formula; space group; system; experiment; method; remark; result
Hf2Ta3; -; (001) film, about 9 Å thick ({433} on the underlying cubic axes), with Zr for the outermost Hf; -; WC; -; vacuum work function 3.3 eV
CaPtGa; P-6m2; neutral Pt-on-Ga antisite, 36-atom cell, from the pure elements; -; DFT (r2SCAN); -; formation energy 0.1 eV
ferroelectric KDP (KH2PO4); -; germanium on the phosphorus site (Ge_P), substituted fraction x = 1/4; undoped KH2PO4 (I-42d): band gap 6.95 eV (298 K); DD-RSH-CAM; doubtful; theoretical maximum gap around the Fermi energy 6.258 eV
orthorhombic ordered Sn0.5Ge0.25Si0.25; Ama2; (010) slab, H-capped slab of thickness 12.1 Å; -; SG4; doubtful: it includes the strain energy of another functional's geometry; excess energy per unit surface area vs. the bulk and free H2 molecules 0.543 J/m2
orthorhombic Nb3B4; Immm; -; -; BEEF-vdW; -; DOS near E_F (about ±0.2 eV) 0.299 states/eV per atom
monoclinic Ba2AlSiP; P2_1/m; (010) slab, 13.0 Å thick film; -; optPBE-vdW; -; conduction band minimum below the vacuum level 2.8 eV
monoclinic BaSiSe3; C2/m; arsenic on the selenium site (As_Se) (3-fold site), 16.7% As-doped; -; hybrid DFT (HSE06); -; "theoretical maximum gap around the Fermi energy 1.831 eV; theoretical gap between the highest occupied and lowest unoccupied levels 0.000 eV"
Sr2RhAuN; P4/mmm; As substituting for N, 1 in 6; -; DFT-LDA; -; DOS near E_F (about ±0.4 eV) 0.392 states/eV per atom
tetragonal NaZn2GaO4; I-42m; -; -; MACE-MPA-0+D3(BJ) (machine-learned potential); -; incompressibility 106 GPa
orthorhombic Ta2W; Cmcm; (001) slab, 9.2 Å thick film; -; HISS; -; vacuum work function 5.2 eV
orthorhombic Ba2IrPdIn4; Amm2; -; -; PET-MAD-S 1.6 (machine-learned potential); -; wavenumber of the lowest-lying optical phonon at the Brillouin zone centre (negative if imaginary) 59.35 cm-1
tetragonal LaRh2B2N; I4/mmm; (100) slab, 7.7 Å thick film; -; r²SCAN+rVV10; doubtful; DOS near E_F (about ±0.2 eV) 0.305 states/eV per atom